Simulation summary

crystal & space group & case & theory & theoretical bandgap [eV] & experiment \\
\hline
ordered Cd0.5Zn0.5Se0.5Te0.5 & P3m1 & -3% biaxial strain parallel to (0001) & B3LYP & 1.1 & - \\
Al1 La2 & C2/c & - & HISS+SOC & 0.0 & - \\
Cu1 Ga1 W2 & Pmmm & - & hybrid DFT (HSE06) & 0.0 & - \\
C4 Si3 Ti1 & P3m1 & +0.8% uniaxial strain parallel to [1-100] & DFT (LDA) & 0.9 & - \\
B2 V3 & P4/mbm & - & AM05 & 0.0 & band gap = 0 eV (metallic, no gap) \\
Bi1 O3 Sc1 & Cc & - & hybrid DFT (HSE06) & 3.8 & - \\
Hf2ZrTeS4Se & Cm & - & HSE06+D3(BJ) & 0.5 & - \\
Cd1 S1 Te5 Zn5 & Cm & - & TASK & 2.0 & - \\
Au3 In1 Sb2 & I4/mmm & strained +5.4% in shear between [100] and [001] & vdW-DF3-opt2 & 0.0 & - \\
Ga1 P1 S2 Se2 & P1 & - & HISS & 3.3 & - \\
C1 Li1 Lu1 O6 Si1 & R3 & - & B1WC & 5.5 & - \\
Ag1 In1 Zr6 & Pm-3 & - & HSE12 & 0.0 & - \\
Ca2 Ni1 Rh1 & Immm & - & hybrid DFT (HSE06) & 0.0 & - \\
Al2 B2 P3 Sb1 & R3m & - & r2SCAN+rVV10 & 0.0 & - \\
Al5 As4 In2 Sb3 & R3m & - & hybrid DFT (HSE06) & 0.4 & - \\
As1 In2 O8 V1 & Amm2 & - & hybrid DFT (HSE06) & 4.1 & - \\